{"formula": "BiLa4Se2Te", "sg": "No. 10", "xc": "r2SCAN+rVV10", "mean interband ε2 from 800 to 2500 nm": 17}
{"formula": "Ba2NiSb2", "sg": "No. 12", "xc": "r2SCAN+rVV10", "mean interband ε2 from 800 to 2500 nm": 11}